Simulation summary

According to r2SCAN+rVV10, the etch step (*Ge)SiF3 → *GeF + SiF2(g) (SiF2 leaving) on Ge(111) surface with each topmost Ge atom bonded to one H atom (1.25 nm² cell) has a change in the cell's outward dipole (after the step, with any gaseous product gone, from the surface before the step) of 0.05 e Å.